Calculated properties

Compound & System & Functional & Remark & Result \\
\hline
α-cristobalite SiO2(101) with 4.9 single silanols per nm² & band of the antisymmetric C-H stretch of CH3 bonded to O (4 modes per cell) at the reacting site after the step O-Hf(OMe)3* + H2S → O-Hf(OMe)2(SH)* + MeOH (earlier: Hf(OMe)4 monomer binds at O-H and loses OMe as MeOH), 1.6 nm² cell & r²SCAN+rVV10 & the product may have lower forms & mean length of the stretching bonds 1.095 Å; Cartesian force constant between the bond's two atoms (along the bond) 29.3 eV/Å² \\
(0001)-oriented β-Si$_{3}$N$_{4}$ with 6.0 NH$_{2}$ and 6.0 NH surface species per nm² & band of the antisymmetric N-B stretch of BH2 bonded to B and N (2 modes per cell) at the reacting site after the step N-H* + B2H6 → N-B2H5* + H2, computational cell 1.5 nm² in area & r²SCAN+rVV10 & the product may have lower forms & mean length of the stretching bonds 1.549 Å; Cartesian force constant between the bond's two atoms (along the bond) 12.9 eV/Å²; share of the named motion in the band 38 % \\
OH-terminated monoclinic HfO$_{2}$(001) (7.6 bridging OH nm⁻²) & band of the Mo-O stretch of O bonded to Mo (one mode per cell) at the reacting site after the step O-H* + O-MoO2Cl* → (O)2MoO2* + HCl (earlier: MoO2Cl2 binds at O-H and loses Cl as HCl), computational cell 1.1 nm² in area & GGA-PBEsol & the product may have lower forms & mean length of the stretching bonds 1.685 Å \\
GaN(10$\bar{1}$0) surface with each top-layer Ga capped by one NH$_{2}$ and each top-layer N by one H & band of the antisymmetric N-H stretch of weakly hydrogen-bonded NH2 bonded to Ga (2 modes per cell) at the reacting site before the step N-H* + SiMe3(NMe2) → N-SiMe3* + HNMe2, computational cell 1.0 nm² in area & GGA-PBEsol & - & mean length of the stretching bonds 1.027 Å \\
bare AlN(10$\bar{1}$0) & band of the antisymmetric N-C stretch of CH3 bonded to N (one mode per cell) at the reacting site after the step SiMe3(NMe2) → SiMe3* + NMe2*, computational cell 0.9 nm² in area & rev-vdW-DF2 & the product may have lower forms & mean length of the stretching bonds 1.450 Å \\
amorphous InGaZnO$_{4}$ slab bearing 6.9 OH per square nanometer of surface & band of the Ga-O stretch of O bonded to Ga and Si (mixed with the symmetric Si-C stretch of CH3 bonded to Si; Si-O stretch of O bonded to Ga and Si; one mode per cell) at the reacting site before the step O-H* + O-SiMe2(NMe2)* → (O)2SiMe2* + HNMe2 (earlier: SiMe2(NMe2)2 binds at O-H and loses NMe2 as HNMe2), computational cell 1.2 nm² in area & GGA-PBEsol & one small patch, and a learned potential made the glass & mean length of the stretching bonds 1.801 Å \\
clean Si(001)-(2×1) surface & band of the antisymmetric Ge-H stretch of GeH2 bonded to two Ge (one mode per cell) at the reacting site after the step Ge2H6(g) → Ge2H5* + H* (at neighbouring atoms of two dimers in one row (bare Si and bare Ge)), computational cell 2.4 nm² in area & rev-vdW-DF2 & the product may have lower forms & mean length of the stretching bonds 1.541 Å \\
pristine Mo(110) slab & band of the antisymmetric Mo-C stretch of C bonded to three Mo, O and W (the 2nd highest in wavenumber of 3 such; one mode per cell) at the reacting site after the step W(CO)6 → W(CO)5* + CO*, computational cell 1.1 nm² in area & rev-vdW-DF2 & the product may have lower forms & mean length of the stretching bonds 2.238 Å \\
bare Ru(0001) & band of the C-H stretch of CH3 bonded to N (the 2nd highest in wavenumber of 4 such; 4 modes per cell) at the reacting site after the step Ti(NMe2)4 → Ti(NMe2)3* + NMe2*, 1.0 nm² cell & rev-vdW-DF2 & the product may have lower forms & mean length of the stretching bonds 1.110 Å \\
pristine Ir(111) slab & band of the C-H stretch of CH3 bonded to O (the highest in wavenumber of 3 such; one mode per cell) at the reacting site before the step OMe* + H* → MeOH (earlier: MeOH dissociates at a bond to H), computational cell 1.0 nm² in area & r²SCAN+rVV10 & - & mean length of the stretching bonds 1.097 Å; Cartesian force constant between the bond's two atoms (along the bond) 28.6 eV/Å² \\